First-principles data

We ran PBEsol on the (1 0 0) facet of rutile vanadium(IV) oxide (t_film = 6.8 Å) and found that its vacuum work function is 5.7 eV. Experimentally, VO2 (P21/c) has a work function of 4.81 eV. When the (112̄0) facet of AuPd₃Mg₄ (space group #166) (t_film = 9.0 Å) is calculated with PBEsol, the vacuum work function is 4.1 eV. We ran LDA on the (1 0 0) facet of Nb₃Si₂ (space group #127) (t_film = 16.8 Å) and found that its vacuum work function is 4.5 eV. We ran PBEsol on the (1 1 1) facet of Se (elemental selenium) (space group #221) (t_film = 6.4 Å) (remark: doubtful) and found that its vacuum work function is 5.0 eV. In experiments on Se (phase not stated), the work function is 5.9 eV (clean surface in vacuum). We ran MVS on the (0001) facet of In₄Rh₃ (space group #166) (t_film = 21.7 Å) and found that its vacuum work function is 4.3 eV. When the (101̄0) facet of In₃RhCa₃Ge₂ (space group #189) (t_film = 12.7 Å) is calculated with r2SCAN+D3(BJ), the vacuum work function is 3.1 eV. We ran r²SCAN on the (110) surface of Hf4ZrC5 (space group I4/m) (15.5 Å film) and found that its vacuum work function is 3.8 eV. We ran PBEsol on the (100) surface of TaPd2 (space group Immm) (5.7 Å film) and found that its vacuum work function is 4.5 eV. When the (1 0 0) facet of Fe₂YBSi (space group #107) (t_film = 3.7 Å) is calculated with PBEsol, the vacuum work function is 3.7 eV. We ran r²SCAN on the (1 0 0) facet of RhSrBaO₃ (space group #12) (t_film = 19.6 Å) and found that its vacuum work function is 2.2 eV. When the (010) surface of Ce2Ni2Sn (space group Immm) (8.6 Å film) is calculated with r²SCAN (remark: doubtful), the vacuum work function is 3.9 eV. When the (1 1 1) facet of In₂Ni₆C (space group #225) (t_film = 8.6 Å) is calculated with PBEsol, the vacuum work function is 4.9 eV. When the (010) surface of Pt2GeBi (space group Pbcm) (10.9 Å film) is calculated with r²SCAN, the vacuum work function is 4.4 eV. When a (100) film of TaBa₂As₃ (film thickness ~13 Å, plane indexed on the ordered lattice) is calculated with BLYP, the vacuum work function is 2.0 eV. When a (010) film of SnAg₂Se₃ (slab thickness ca. 13 Å, Miller indices {110} in the underlying cubic lattice, S substitution at the outermost Se positions) is calculated with BEEF-vdW, the vacuum work function is 5.3 eV. We ran rev-vdW-DF2 on the (1 1 0) facet of Al₅Ir₄Nb (space group #123) (t_film = 8.4 Å) and found that its vacuum work function is 5.0 eV. When the (1 0 0) facet of SnNi₂U₂ (space group #127) (t_film = 13.3 Å) is calculated with BEEF-vdW (remark: doubtful), the vacuum work function is 3.7 eV. We ran PBEsol on the (1 1 0) facet of Al₄RhRu₃ (space group #123) (t_film = 6.3 Å) and found that its vacuum work function is 4.8 eV. When the (1 0 1) facet of InSc₈S₄ (space group #87) (t_film = 10.3 Å) is calculated with BLYP, the vacuum work function is 2.3 eV. When the (112̄0) facet of AlZr₆O (space group #148) (t_film = 12.5 Å) is calculated with r²SCAN, the vacuum work function is 3.6 eV. We ran LDA on the (1 0 0) facet of Cu₂Ni₅Ti (space group #139) (t_film = 3.6 Å) and found that its vacuum work function is 4.6 eV. When the (1 1 0) facet of PdPtZrSc (space group #216) (t_film = 4.6 Å) is calculated with MS1, the vacuum work function is 3.6 eV. When the (110) surface of Mn2RuSn (space group F-43m) (6.4 Å film) is calculated with HSE06, the vacuum work function is 4.4 eV. We ran HSEsol on a (10-10) film of Au₂MgCa (~9 Å thick, indexed on the ordered crystal's axes, outermost Au replaced by Zn) and found that its vacuum work function is 3.5 eV. We ran r²SCAN on the (010) surface of Sr5Ca (space group Pmmn) (6.2 Å film) and found that its vacuum work function is 2.6 eV. When the (0 0 1) facet of Co₇Nb₂ (space group #12) (t_film = 5.8 Å) is calculated with r²SCAN (remark: doubtful), the vacuum work function is 4.8 eV. When the (1 1 0) facet of PtRh₃ (space group #123) (t_film = 7.6 Å) is calculated with r2SCAN+rVV10, the vacuum work function is 5.4 eV. When the (112̄0) facet of CoFe₂ (space group #164) (t_film = 7.9 Å) is calculated with r2SCAN+rVV10, the vacuum work function is 5.0 eV. When the (101̄0) facet of Ga₃Pd₂Y₃Ge (space group #189) (t_film = 12.7 Å) is calculated with LDA, the vacuum work function is 3.0 eV. We ran TM on the (112̄0) facet of Ru₂SrO₆ (space group #162) (t_film = 10.5 Å) and found that its vacuum work function is 5.0 eV. We ran r²SCAN on a (110) film of Al₂CuAg₃ (~9 Å thick, indexed on the ordered crystal's axes, outermost Ag replaced by Au) and found that its vacuum work function is 4.5 eV. We ran HSE12s on the (101̄1) facet of PtRu₆ (space group #166) (t_film = 9.3 Å) and found that its vacuum work function is 4.6 eV.